CsMg4AsP2 [P4/mmm] by HSE06 -> calculated minimum direct band gap 2.04 eV, calculated energy gap including spin-orbit interaction 1.85 eV
BaDyCuTe3 [Cmcm] by HSE06 (remark: 4f levels left out) -> calculated minimum direct band gap 1.44 eV, calculated energy gap including spin-orbit interaction 0.90 eV, calculated direct band gap with SOC 1.27 eV